First-principles data

WC-type TaC (P-6m2), +1.12% shear strain between [11-20] and [1-100]; rSCAN; density of states within about 0.2 eV of the Fermi level 0.799 states/eV per atom; mean Fermi velocity 3.754 10⁵ m/s
cubic InB3N4 (P-43m), P = 6 GPa; PBEsol; theoretical smallest direct gap 3.426 eV
monoclinic Cu2CdGeS2Se2 (C2); r2SCAN; lowest optical phonon at the zone centre (negative if imaginary) 53.74 cm⁻¹
trigonal LiGeP (P3m1); r2SCAN; theoretical smallest direct gap 2.032 eV
trigonal MgZn5O6 (P-3m1), +0.5% uniaxial strain parallel to [0001]; r2SCAN; energy relative to the unstrained cell 0.198 meV/atom; uniaxial stress, positive in tension 1.319 GPa
tetragonal Ba2PtH4 (I4/mmm), using the Sr2PtH4 cell parameters; PBEsol; lowest optical phonon at the zone centre (negative if imaginary) 81.60 cm⁻¹
Mg2Pd3Ga (P-3m1), on the lattice of Mg2Pd3Sn; HSE06; density of states within about 0.2 eV of the Fermi level 0.322 states/eV per atom
rhombohedral ZnBi2Te (R3m); rev-vdW-DF2; lowest optical phonon at the zone centre (negative if imaginary) 23.96 cm⁻¹
tetragonal Cs2SrCdBi2 (P-4m2), using the Cs2SrMgBi2 cell parameters; SevenNet-l3i5 (machine-learned potential) (remark: without LO-TO splitting); highest zone-center phonon frequency 105 cm-1
D019 WIr3 (P63/mmc); r2SCAN+rVV10; formation energy -0.37 eV/atom
hexagonal ZrNiGe (P-62m); PBEsol (remark: without LO-TO splitting); highest zone-center phonon frequency 288 cm-1
rhombohedral Mg2HgZn2Te5 (R3m), P = 1 GPa; PET-OMAD-S (machine-learned potential); volume 30.7 Å³/atom